First-principles data

Calculations on aluminum incorporated on the indium sublattice (AlIn) in InP (neutral, 1e20 defects/cm³) with PBEsol (partly with r²SCAN force constants) + T-matrix and Boltzmann transport (remark: the same calculation in r2SCAN missed its lab check) yield a defect contribution to the mean phonon scattering rate at 0.5 THz of 0.040 ns⁻¹, a defect contribution to the mean phonon scattering rate at 1 THz of 0.86 ns⁻¹, a defect contribution to the mean phonon scattering rate at 1.5 THz of 7.1 ns⁻¹, a defect contribution to the mean phonon scattering rate at 2 THz of 31 ns⁻¹ and a defect contribution to the mean phonon scattering rate at 3 THz of 210 ns⁻¹. Calculations on rhodium incorporated on the gallium sublattice (RhGa) in GaAs (in the growth that favours it most, with chemical potentials relative to the elements of -0.93 eV for Rh and -0.52 eV for Ga) with r²SCAN with HSE06 band edges (remark: the defect may not keep this charge in a larger cell; not checked against measurements) yield a defect formation energy at the valence band maximum (q = -3) of 6.56 eV. With r²SCAN+rVV10, we obtain for the band of the N-H stretch of NH bonded to two Si (2 modes per cell) on amorphous Si2N2O surface carrying 1.7 × 10¹⁴ NH2, 3.4 × 10¹⁴ OH and 3.4 × 10¹⁴ NH per cm² (1.2 nm² cell) (remark: such values missed their lab check in r2SCAN+rVV10; one small patch, and a learned potential made the glass) a ν̃_harm of the band's lowest-wavenumber component of 3510 cm⁻¹, a position of the band's highest-lying mode in the harmonic approximation of 3520 cm⁻¹, a harmonic wavenumber ν̃ probed by a surface-normal electric field of 3518 cm⁻¹ and a harmonic wavenumber ν̃ probed by an in-plane electric field of 3513 cm⁻¹. With ωB97M-V/SMD//B3LYP-D4, we obtain for water-induced Ga–Sb bond scission in aqueous Ga(OH)2(H2O)-SbH2 (a molecular model of GaSb) (3 further explicit waters, in pure water, hydrolysis) (remark: this method missed its lab check; includes the metal's uptake of water; the metal may hold too few waters) a ΔG(separated reactants → reactant complex) at 25 °C of -3.2 kJ mol⁻¹, a relative Gibbs free energy of transition state 1 (H transfer, 25 °C, separated reactants = 0) of 100.6 kJ mol⁻¹, a free energy of the intermediate with respect to the isolated reactants at 25 °C (bond unbroken, no new group on the metal center except water) of 52.7 kJ mol⁻¹, a Gibbs energy of the second transition state relative to the separated reactants (Ga-O forms and Ga-Sb breaks, 25 °C) of 60.2 kJ/mol and a ΔG of the product complex vs. separated reactants (25 °C) of 9.5 kJ mol⁻¹. With r²SCAN+rVV10, we obtain for a Br atom (bonded to Hf of the surface; accepting 2 H bonds from O) of reacted HBr (split into Br (on Hf) and H (on O)) on hydroxylated m-HfO2(-111) with terminal and bridging OH coverages of 2.3 and 2.3 nm⁻² (coverage 0.76 per nm²) (remark: other products may be lower) a Br–Hf(surf) bond length of 2.75 Å, a shortest H-bond length H···A (accepted from O) of 2.21 Å and a z − z(top heavy atom of the adsorbate-free surface) of 0.7 Å. With ωB97M-V//ωB97X-D3(BJ), we obtain for gaseous SiF2(NCO) (name: difluoro(isocyanato)silicon) (remark: not checked against measurements) an IP_vert of 9.65 eV, an adiabatic ionisation potential (AIP) of 8.13 eV, an EA_vert of 1.75 eV, an EA_adiab of 2.70 eV and an anion vertical electron detachment energy (VEDE) of 3.53 eV. With DFT (PBEsol), we obtain for antipolar Pbca Hf0.5Zr0.5O2 co-doped with 12.5% Gd and 6.25% Ti on the cation sublattice and charge-compensated by 3.12% vacancies on the O sublattice (stress-free, one quasi-random Hf13Zr13Gd4Ti2O62 cell) (remark: not checked against measurements; the polar phase is strongly distorted) an E − E_Pca2_1 of -1.4 meV per formula unit. With RPBE//rev-vdW-DF2, we obtain for the reaction Rh(C2H4)2(Cp)* → Rh(cyclo[CCHCHCHCH])(C2H4)2* + H* on Rh(111) precovered with 1.3 (Cp) per nm² (1.57 nm² cell) a transition-state energy relative to that on the clean surface, both referenced to the gas phase of 0.31 eV. With r²SCAN+rVV10, we obtain for the reaction C2H4(g) → C2H4* (addition to dangling bonds; one C atom bonds to the bare site) at a bare C atom at a step's edge on otherwise H-covered 4H-SiC(0001) with bilayer steps (a neighbouring C bears H, 2.62 nm² cell) a TS distance between the two C atoms that become bonded of 2.25 Å and a νi(TS), lower bound of 333 cm⁻¹. With rev-vdW-DF2//r²SCAN+rVV10, we obtain for the reaction [C4H7O]* + Ru(chd)(CO)3 → [C4H7O]Ru(chd)(CO)2* + CO (Ru(chd)(CO)3 = tricarbonyl(1,3-cyclohexadiene)ruthenium) at a full inhibitor layer of butanal (bound by butanal → C4H7O* + ½ H2; 5.6 per nm²), less one molecule per cell, on TiN(100) (clean surface) (1.78 nm² cell) (remark: not checked against measurements; its electronic state is in doubt) an ETS − EIS, with the adsorbed state as initial state (IS) of 2.76 eV. With ωB97M-V/SMD//B3LYP-D4, we obtain for the aqueous oxidation of the Si-Si bond of SiH2-SiH2 in the ring SiH2(SiH2)3 (a cluster model of amorphous silicon) by HO2⁻ (3 further explicit waters, etchant at 1 mol/L, a second alternative to the lowest path found, multistep oxidation) (remark: this method missed its lab check) a free energy of activation ΔG_act (25 °C, max. rise from reactants or any prior minimum) of 45.8 kJ mol⁻¹. With ωB97M-V/SMD//B3LYP-D4 with no outer waters, we obtain for the formation of [Cu(CHN4)(H2O)4]⁺ from [Cu(H2O)6]²⁺ and CHN4⁻ with release of 2 H2O in aqueous solution (ligand, in any protonation state: tetrazolate) (remark: this method missed its lab check; the method's mean absolute error on like measurements is 8.1 log units) a log₁₀ K_bind (25 °C) of 9.0 and a standard reaction Gibbs energy at 25 °C of -51.1 kJ mol⁻¹. With DFT-LDA, we obtain for antipolar Pbca HfO2 co-doped with 12.5% Al and 6.25% Ce on the cation sublattice and charge-compensated by 3.12% vacancies on the O sublattice (stress-free, one quasi-random Hf26Al4Ce2O62 cell) (remark: not checked against measurements) a shortest cell edge in the pseudocubic setting of 4.962 Å, a middle pseudocubic lattice parameter of 4.995 Å and a largest of the three pseudocubic cell lengths of 5.100 Å. With rev-vdW-DF2//r²SCAN+rVV10, we obtain for iPrOH adsorbed on amorphous SiO2 with 4.1 Si-CH3 per nm² (coverage 0.69 per nm², intact) (remark: not checked against measurements; one small patch, and a learned potential made the glass) a ΔE_ads (negative means binding) of -0.50 eV. With r²SCAN on r²SCAN+rVV10 geometries, we obtain for the reaction Si-CH3 + H2S → Si-SH + CH4 of one molecule with one Si-CH3 bond in OSG network (SiCOH) of composition Si27C18O45H54 with 1.5 silicon atoms per CH3 group (at one 1.83 Å bond picked for a low transition state, with the attacked Si bonded to 3 O and 1 C, and the leaving C to 3 H and 1 Si at angles of 111°, 111° and 111° to the bond) (remark: the same calculation in r2SCAN+rVV10 missed its lab check on reaction energies; the glass is a bond-switching model) an energy of reaction (referenced to the free gas and pristine glass, with the byproduct desorbed to the gas phase, negative when favorable) of -0.61 eV. Calculations on the etch reaction ScF3(s) + 3 CH3OH(g) → Sc(OCH3)3(g) + 3 HF(g) of ScF3 bulk phase in Pm-3m with HSE06-D3(BJ)//r²SCAN+rVV10 (remark: only r2SCAN+rVV10 has a lab check's verdict) yield an overall energy of reaction per atom etched of 5.21 eV.